| Compound | Symmetry | System | Functional | Remark | ω_max(Γ) [1/cm] |
|---|---|---|---|---|---|
| Pt2B | P63/mmc | - | rev-vdW-DF2 | without LO-TO splitting | 527 |
| AgCs2GaF6 | P-3m1, No. 164 | - | PET-MAD-S 1.6 (machine-learned potential) | without LO-TO splitting | 495 |
| SrMnCoP2 | I-4m2, No. 119 | on the lattice of SrMnIrP2 | PET-OMat-S (machine-learned potential) | without LO-TO splitting | 367 |
| InAl4P5 | R3m | at 4.5 GPa | Hartree-Fock | without LO-TO splitting | 529 |
| Au3AgCu2 | P4/mmm, No. 123 | - | MACE-MPA-0 (machine-learned potential) | without LO-TO splitting | 180 |
| In2Al2NP3 | Amm2 | -4.5% biaxial strain in the (001) plane | r2SCAN | without LO-TO splitting | 606 |
| Ga3BP4 | P-4m2, No. 115 | - | PET-MAD-S 1.6+D3(BJ) (machine-learned potential) | without LO-TO splitting | 661 |
| CaRhNiSi2 | I-4m2, No. 119 | - | SevenNet-l3i5 (machine-learned potential) | without LO-TO splitting | 347 |